Simulation summary

GaP (gallium phosphide), gallium interstitial, M_tot = 0 μ_B at q = +1, M_tot = 1 μ_B at q = 0 by HSE06 + one-dimensional multiphonon theory (remark: one charge is never the lowest (negative U); one vibration describes it poorly; from an extrapolated curve; other routes probably dominate; such values missed their lab check badly, and real capture can be far faster) -> direct multiphonon capture cross-section at 300 K (electron capture at charge +1) 5.7e-17 cm², direct multiphonon capture cross-section at 150 K (electron capture at charge +1) 1.6e-20 cm², direct multiphonon capture cross-section at 450 K (electron capture at charge +1) 6.7e-16 cm², direct multiphonon capture coefficient at 300 K (electron capture at charge +1) 1.1e-09 cm³/s, activation energy of the capture cross-section near 300 K (electron capture at charge +1) 0.20 eV
Nb_6 cluster on hydroxylated α-Al2O3(0001) with 15.3 bridging OH groups per nm², unreacted on the surface by rev-vdW-DF2 (remark: the same calculation in r2SCAN+rVV10 missed its lab check; may include a change of the surface itself; rests on an intact structure that is metastable against reacting with the surface; the flat form isn't level) -> energy of the heaped or upright form less the flat-lying form -2.20 eV
amorphous oxide with a metal composition of In:Ga:Zn = 2:1:3, O atom (bonded to 1 In and 3 Zn; 3.40 Å from the defect) at interstitial H (charge -1; as H on metal; nearest metals Zn at 1.7 Å, Ga at 1.8 Å, In at 2.6 Å, Ga at 3.0 Å and Zn at 3.0 Å) by r2SCAN (remark: such values missed their lab check; a learned potential made the glass; usually not the lowest form at this charge) -> quadrupole coupling C_Q of ¹⁷O 2.12 MHz, field-gradient asymmetry η 0.15
α-quartz SiO2 (P3221), S on O's site next to interstitial Cu, charge 0, spin 1/2, about C1 symmetry, nucleus: O with 2 Si at 1.64 Å and 1 Cu at 2.15 Å, 2.15 Å from the atom with the most spin by HSE06 (remark: this charge is never the stable one) -> principal ¹⁷O hyperfine value (smallest in size) -9.07 MHz, principal ¹⁷O hyperfine value (middle in size) -9.34 MHz, principal ¹⁷O hyperfine value (largest in size) -13.5 MHz, core-polarization part of the isotropic ¹⁷O hyperfine coupling 0.62 MHz
bare NiAl(110) surface, ordered monolayer of the thiol C6H6S (R-SH → RS* + ½ H2, R = phenyl), 2-molecule cell, 4.33 molecules/nm² by optB88-vdW on rev-vdW-DF2 geometries (remark: not checked against measurements) -> reaction energy per molecule (from the uncoated surface and the gas, negative if favourable) -1.46 eV
magnesium and silicon co-doped zinc blende Al0.75Sc0.25N, 2.08 at.% Mg and 2.08 at.% Si on the cation sublattice, σ = 0, single SQS configuration, Al34Sc12SiMgN48 by r2SCAN+rVV10 -> volume per cation site 22.66 Å³
amorphous phase of GeSe2, reaction Ge-Se + HCl → Ge-Cl + H-Se of one molecule with one Ge-Se bond, in the product, at one 2.4 Å Ge–Se bond picked for a low product, with the attacked Ge bonded to 4 Se, and the leaving Se to 2 Ge at 79° to the bond by r2SCAN+rVV10 (remark: a learned potential made the glass) -> Bader charge of the attacked Ge 1.20 e, Bader charge of the leaving Se -0.14 e, Bader charge of the molecule's Cl -0.54 e, Bader charge of the transferred H -0.05 e
N2H4* + F* → NH2NH* + HF* on Ir(111) predosed to 7.8 F per nm², 1.03 nm² of surface per periodic cell by harmonic transition-state theory on rev-vdW-DF2 (remark: this method missed its lab check on clean surfaces' barriers; a lower minimum lies just before the saddle; may be too fast, as any rise to the separated fragments isn't counted) -> log10 of the forward rate constant in s⁻¹ (200 °C, per site at unit coverages) 7.0, log10 of the forward rate constant in s⁻¹ (300 °C, per site at unit coverages) 8.1, log10 of the forward rate constant in s⁻¹ (400 °C, per site at unit coverages) 8.8
Ni(CH2CHCH2) adsorbed at 8.6 SiCl nm⁻² precoverage on the Ni-terminated δ-Ni2Si(100) surface (axes b<a<c), 1.05 nm² of surface per periodic cell by optB88-vdW//rev-vdW-DF2 (remark: the same calculation in rev-vdW-DF2 missed its lab check on clean surfaces; the layer rearranges into a lower form than its reference; it binds differently on the clean surface) -> change in adsorption energy from the clean surface (positive if weaker) 1.70 eV
amorphous indium gallium oxide with an atomic In:Ga ratio of 2:1, O atom (bonded to 1 In and 2 Ga; 2.55 Å from the defect) at an O vacancy holding one H (charge -1; as H on metal; the missing O was bonded to 4 In; nearest metals In at 2.1 Å, In at 2.2 Å, In at 2.3 Å, In at 2.4 Å and Ga at 2.7 Å) by LAK on r2SCAN geometries (remark: such values missed their lab check; a learned potential made the glass; it may ionize in a larger cell; metals trap two of the electrons, and in HSE06 such forms are almost never as stable as charge +1) -> quadrupole coupling C_Q of ¹⁷O 4.98 MHz
homogeneous gas-phase protolytic reaction between AlH2(C2H5) and H2 producing AlH3 and C2H6 by transition-state theory with Eckart tunneling on r2SCAN-D4//ωB97X-D3(BJ) (remark: the same calculation in ωB97M-V missed its lab check on rates) -> log10 of the rate constant in cm³ molecule⁻¹ s⁻¹ (100 °C, high-pressure limit) -23.2, log10 of the rate constant in cm³ molecule⁻¹ s⁻¹ (200 °C, high-pressure limit) -21.0, log10 of the rate constant in cm³ molecule⁻¹ s⁻¹ (300 °C, high-pressure limit) -19.5, log10 of the rate constant in cm³ molecule⁻¹ s⁻¹ (400 °C, high-pressure limit) -18.4
(01-12) GaF3 with one additional GaF3 unit, ligand transfer F* + SiCl2(CH3)2 → Cl* + SiFCl(CH3)2, which hands Cl to the added Ga atom (originally bonded to 6 F), simulation cell with a 2.01 nm² cross-section parallel to the surface by rev-vdW-DF2//r2SCAN+rVV10 (remark: not checked against measurements; the product has a lower form) -> reaction energy (from the most strongly bound state found to the separated products) 1.08 eV
gaseous SeH(NiPr2), name: (diisopropylamido)hydridoselenium by ωB97M-V//ωB97X-D3(BJ) (remark: the ion is at best metastable) -> change in the cation's energy on relaxing from the neutral's geometry -0.96 eV
amorphous ZrSiO4, reaction Zr-O + NH3 → Zr-NH2 + H-O of one molecule with one Zr-O bond, lowest found in a search over such bonds by PBE0-D3(BJ) on r2SCAN+rVV10 geometries (remark: the same calculation in r2SCAN+rVV10 missed its lab check on reaction energies; a learned potential made the glass; the search is unsure in glasses with a metal; the attacked bond doesn't fully break) -> reaction energy (from the free gas and the empty glass, negative if favourable) -0.93 eV
gaseous Mo(vtms)(CO)4, name: tetracarbonyl(vinyltrimethylsilane)molybdenum by PBE0-D3(BJ)//ωB97X-D3(BJ) (remark: not checked against measurements) -> anion vertical detachment energy 2.17 eV
the gas-phase ion-pair formation e⁻ + FeCp(CO) → Fe(CO)⁺ + Cp⁻ + e⁻ by CCSD(T)//ωB97X-D3(BJ) (remark: not checked against measurements; some of this molecule's thresholds have a large triples correction) -> thermochemical threshold energy at 0 K 9.29 eV
product complex of the gas-phase ligand exchange SiH(N(CH3)2)3 + Zn(C2H5)2 → Si(CH2CH3)(N(CH3)2)3 + ZnH(C2H5), total electron spin 0 by PBE0-D3(BJ)//ωB97X-D3(BJ) (remark: not checked against measurements) -> enthalpy at 298 K relative to the separated reactants -73.1 kJ/mol
amorphous InGaZnO4 capped with amorphous Al2O3, Ga atom (bonded to 4 O at 1.80 to 2.01 Å and 1 F at 2.04 Å; bonded to the added F; 5.3 Å into the amorphous InGaZnO4 from the interface) at an O vacancy with added F (charge +1; 6.3 Å into the amorphous InGaZnO4 from the interface) in a stack by PBEsol ΔSCF on HSE06 geometries (remark: atoms' shifts narrowly missed their lab check; one small model of the interface) -> core-level Ga 2p binding-energy shift (relative to the same atom without the defect) 0.50 eV, initial-state part of the Ga 2p shift (relative to the same atom without the defect) 0.44 eV, final-state (screening) part of the Ga 2p shift (relative to the same atom without the defect) 0.06 eV
bilayer model 2 of a-SiO2 on top of a-InGaZnO4, Zn atom (bonded to 3 O at 1.94 to 2.01 Å and 1 N at 2.01 Å; bonded to the added N; 2.3 Å into the amorphous InGaZnO4 from the interface) at N on O's site with added H (charge +6; 0.2 Å into the amorphous InGaZnO4 from the interface) in a stack by PBEsol ΔSCF on HSE06 geometries (remark: atoms' shifts narrowly missed their lab check; one small model of the interface; includes a wider rearrangement of the stack; an unsure alignment; a final state kept from drawing electrons into an empty level) -> core-level Zn 2p binding-energy shift (relative to the mean line inside the amorphous InGaZnO4 without the defect) 1.68 eV, initial-state part of the Zn 2p shift (relative to the mean line inside the amorphous InGaZnO4 without the defect) 1.75 eV, final-state (screening) part of the Zn 2p shift (relative to the mean line inside the amorphous InGaZnO4 without the defect) -0.07 eV
gas-phase ion-pair formation e⁻ + V(OH)(OEt)3 → V(OEt)3⁺ + OH⁻ + e⁻ by ωB97M-V//ωB97X-D3(BJ) (remark: not checked against measurements) -> thermochemical threshold energy at 0 K 8.73 eV
dissociation of adsorbed SiF4 into adsorbed SiF3 and F on the Cl-covered, Si-terminated TaSi2(10-12) surface (3.9 Cl nm⁻²), 1.53 nm² of surface per periodic cell by optB88-vdW//rev-vdW-DF2 (remark: not checked against measurements) -> reaction energy (each species adsorbed separately) -0.34 eV
N on O's site near the interface of SiO2 on Si3N4, 1.4 Å into the amorphous SiO2 from interface 2, at a site bonded to 2 Si by r2SCAN (remark: one site in one model; the same calculation in HSE06 missed its lab check) -> effective correlation energy U (charge 0) 1.26 eV
TiB2 (P6/mmm), interstitial Au by optB86b-vdW on r2SCAN geometries (remark: not checked against measurements; may not be converged with the cell's size; it pushes an atom of B off its site) -> solution energy (against bulk Au) 11.21 eV
V2N (vanadium nitride) (P-31m), Mg solute, chemical potentials bounded by the elemental phases or spontaneous vacancy formation, competing compounds not considered by r2SCAN (remark: this method missed its lab check) -> equilibrium activation energy of diffusion by V vacancies, from its most stable site (V-rich) 5.25 eV, equilibrium activation energy of diffusion by V vacancies, from its most stable site (N-rich) 3.61 eV
hafnon (HfSiO4), interstitial gold atom, chemical potentials referenced to the elemental phases by rev-vdW-DF2 with HSE06 band edges (remark: a lower state may be missing; not checked against measurements) -> formation energy with Fermi level in mid gap 7.00 eV, most stable charge with Fermi level in mid gap 1 e
free-standing (100) film of 6 cation layers cut from body-centred tetragonal (P42/mnm) AlN, indices based on a 5.3 × 5.3 × 3.1 Å unit cell, 2×1 supercell, coverage of 2 HF per 33 Å² on each side by r2SCAN+rVV10 (remark: not checked against measurements) -> surface energy (mean of both faces, relative to the crystal and free HF at 0 K) -1.1 J/m2, energy relative to the bulk wurtzite (P63mc) phase and free HF at 0 K -116.9 meV per cation, energy of the crystal that it was cut from relative to the bulk wurtzite (P63mc) phase 71.5 meV per cation, energy change from the bare film (per HF taken up, negative if favorable) -3.105 eV
amorphous indium zinc oxide with an atomic In:Zn ratio of 1:1, O atom (neighbours In at 2.06 Å (which has 5 O), In at 2.08 Å (5 O), In at 2.36 Å (6 O), In at 2.51 Å (6 O)), quenched, defect-free, sample ID 5, 1 eV broadening applied, energy calibrant: measured ZnO peak by r2SCAN with half a core hole (remark: not checked against measurements; a learned potential made the glass) -> peak cross-section of the O K-edge absorption (1st of 3 peaks) 1.20 Mb, peak cross-section of the O K-edge absorption (2nd of 3 peaks) 0.77 Mb, peak cross-section of the O K-edge absorption (3rd of 3 peaks) 0.90 Mb
amorphous indium gallium oxide with an atomic In:Ga ratio of 3:1, In atom (bonded to 4 O; 3.94 Å from the defect) at an O vacancy with one H 3.2 Å away (charge -1; as H on metal; the missing O was bonded to 4 In; the metals nearest to the vacant site are In at 1.8 Å, In at 1.8 Å, In at 2.4 Å, In at 3.8 Å and In at 3.8 Å) by r2SCAN (remark: such values missed their lab check, which had only other elements; a learned potential made the glass; metals trap two of the electrons, and in HSE06 such forms are almost never as stable as charge +1) -> quadrupole coupling C_Q of ¹¹⁵In -182 MHz, field-gradient asymmetry η 0.66
the reaction Ir(hfac)(CO)2(g) → 5/6 IrF6(s) + 1/6 Ir(s) + 5 C(s) + 2 CO2(g) + HF(g), hfac: hexafluoroacetylacetonate by RPBE//rev-vdW-DF2 (remark: this method missed its lab check, putting depositions too far uphill) -> electronic reaction energy 0.02 eV, reaction free energy with each gas at 1 bar (200 °C) -1.19 eV, reaction free energy with each gas at 1 bar (300 °C) -1.42 eV, reaction free energy with each gas at 1 bar (400 °C) -1.65 eV
aqueous reaction SiF3-CH3 + H2O (Si–C cleavage, low-k organosilicate cluster model), 1 further explicit water, in pure water, associative path by PBE0-D3(BJ)/SMD//B3LYP-D4 (remark: this method missed its lab check; the change with temperature is unreliable) -> log10 of the Eyring rate per bond in s⁻¹ (80 °C, in pure water) -11.8, log10 of the Eyring rate per bond in s⁻¹ (160 °C, in pure water) -8.7
bare rutile TiO2(110), ordered monolayer of the thiol C11H25NS (R-SH → RS* + H*, R = 11-aminoundecyl, H* on a surface anion), 5.23 molecules per nm², 2 per cell by rev-vdW-DF2 (remark: sensitive to the slab's thickness; not every molecule is bonded to the surface; protons moved, so the layer isn't quite the equation's product) -> number of gauche bonds in the tails 0 per cell, mean number of bonds to the surface 0.5 per molecule, bond length from the molecule's S to the surface's Ti 2.39 Å
hydroxylated monoclinic ZrO2(001), with 7.5 bridging OH per nm², C atom (in C9H21O3Ti; bonded to H, O and 2 C; one of 3 alike) of the adsorbed product of the step O-H* + Ti(OiPr)4 → O-Ti(OiPr)3* + iPrOH, coverage 0.93 per nm² by r2SCAN on r2SCAN+rVV10 geometries (remark: the product may have lower forms) -> Bader charge of C (ground state) 0.56 e, Bader charge of C (with the core hole, counting its charge) -0.50 e, adsorbate's gain of Bader electrons with the core hole (which overstates the charge transfer) 0.16, range of the initial-state C 1s shifts over the like atoms (highest less lowest) 0.27 eV